r2SCAN on r2SCAN+rVV10 geometries predicts that a C atom (bonded to 3 H and C) of intact adsorbed EtSH on clean Mo(110) (surface coverage 0.89 nm⁻²) (remark: at best metastable, as a reacted form is lower; the hole is probably overscreened in this small cell; a charge-transfer final state, so the main line may lie higher) has a q_Bader(C) with the core hole (hole charge included) of -1.10 e and a number of electrons gained by the adsorbate on core-hole formation from Bader analysis, which overestimates the charge transfer of 0.49.

r2SCAN on r2SCAN+rVV10 geometries gives a C atom (in a molecule with no bond to the surface; bonded to 2 O and C) of intact adsorbed EtCOOH on a-SiO2 (4.1 OH/nm²) (surface coverage 0.69 nm⁻²) (remark: one small patch, and a learned potential made the glass; the surface is metastable, as it has a lower form) a ground-state partial charge on C from Bader analysis of 1.59 e, a q_Bader(C) with the core hole (hole charge included) of 0.49 e and a number of electrons gained by the adsorbate on core-hole formation from Bader analysis, which overestimates the charge transfer of 0.09.